First-principles data

PBEsol predicts that WMoGeSi3 in Cmcm has an average volume per atom of 13.7 A^3/atom.

HSE06 gives Cu substituting for Pt (site 1 of 4) in RuPt9Pd2 in P4/mmm (1 in 18) (remark: doubtful: it includes the strain energy of another functional's geometry) a ΔE_sub of -0.40 eV.

r2SCAN predicts that a neutral P interstitial in Ga3AlP4 in P-1 (32-atom cell) (remark: doubtful: the moment doesn't fit the electron count, so bands are partly filled on this k-mesh) has a calculated highest occupied to lowest unoccupied eigenvalue gap of 0.000 eV.

PBEsol gives ScGaO3 in P63/mmc an average volume per atom of 11.5 A^3/atom.

r2SCAN gives an As-on-S substitution (next to 2 Au) in LaAuS2 in Pc (1-in-16 replacement) (remark: doubtful: this method may have relaxed the cell to another structure than the given one) a ΔE_sub of 1.84 eV.

HSE06 gives a (110)-oriented surface of TiRuRhZn in F-43m (thickness t = 10.6 Å) a work function φ of 4.46 eV.

HSE06 predicts that the (010) surface of Cs2AgCuO4 in Amm2 (13.0 Å film) has an ionization potential (IP) of 4.76 eV.

HISS gives a film with its surfaces parallel to the (11-20) planes of IrCu3Al6 (thickness ≈ 8 Å, Co substituted for the outermost Al) a magnetic moment per atom of 0.57 μB per atom.

WC predicts that a (100)-oriented surface of HfRu2Si2 in I4/mmm (thickness t = 4.0 Å) has a work function φ of 4.71 eV.

PBEsol gives SrCaSnO4 in Cmcm (remark: doubtful) a directionally averaged hole effective mass (harmonic mean) of 1.274 m0.

HSE06 predicts that a film with its surfaces parallel to the (110) planes of Sc3AuAl2 (thickness ≈ 10 Å, Ga substituted for the outermost Al) has a calculated electronic band gap of 0.00 eV.

PBEsol gives the (101) surface of MgGa2Te4 in I-42m (10.7 Å film) a calculated min. direct gap of 1.278 eV.